First-principles data

Calculations on Y2PtCu (Pmn21) with r2SCAN (remark: metallic, and in good metals electrons carry most of the heat) yield a ratio of bulk to shear moduli (K/G) of 3.05, a longitudinal wave velocity of 4.00 km/s, a transverse sound velocity of 1.91 km/s, a mean sound speed of 2.15 km/s, a Debye temperature of 229 K and a κ_min of 0.56 W m-1 K-1.